orthorhombic distrontium silicide was studied in r2SCAN meta-GGA, where its net magnetic moment equals 0.0 μB per atom.

CeGa$_{2}$Rh$_{2}$ in P4/nmm, #129 was studied in DFT (PBE), where its density equals 8.66 g/cm³, its energy above competing phases equals 12 meV/atom, its cohesive energy equals 4.97 eV/atom and its states at Fermi level equals 1.44 per eV per atom.

Within r2SCAN meta-GGA, Hf$_{4}$N$_{4}$W in P4/nmm, #129 (spin polarisation off) is found to have a density of 14.50 g/cm³, a cohesive energy of 7.52 eV/atom and a states at Fermi level of 0.25 per eV per atom.

Within DFT (PBEsol), CoGaSc in Cmcm, #63 is found to have a density of 6.62 g/cm³ and a states at Fermi level of 0.85 per eV per atom.

Within r2SCAN+rVV10, Mn3Cr4As2Te6 in R-3m is found to have a net magnetic moment of 1.8 μB per atom.

Co$_{3}$O$_{6}$Re in P-1, #2 was studied in r2SCAN+U, where its largest atomic moment equals 2.58 μB, its magnetisation equals 0.00 T and its lead of parallel spins over the best other order equals -1 meV per magnetic atom.

CeNi9Si4 in I4/mcm was studied in r2SCAN meta-GGA, where its formation energy equals -0.6 eV per atom.

Within diffusion Monte Carlo on cohesion (with LDA's fixed nodes), barium cyanamide in I4/mcm, #140 is found to have a cohesive energy by diffusion Monte Carlo of 5.73 eV per atom.

Within HSE06 hybrid DFT, BBa$_{2}$BrO$_{3}$ in P-3m1, #164 is found to have a calculated band gap of 4.9 eV.

Experimentally, WP (Pnma) has a density of 12.4 g/cm³. MnP-type WP in Pnma was studied in DFT (PBE), where its density equals 12.13 g/cm³, its energy above competing phases equals 29 meV/atom, its cohesive energy equals 6.32 eV/atom and its states at Fermi level equals 0.41 per eV per atom.

BiGaIn$_{2}$S$_{6}$ in P2$_{1}$/m, #11 was studied in HSE06 hybrid DFT, where its calculated band gap equals 2.7 eV.

SrCoF4 in I41/a was studied in r2SCAN+U, where its net magnetic moment equals 0.0 μB per atom.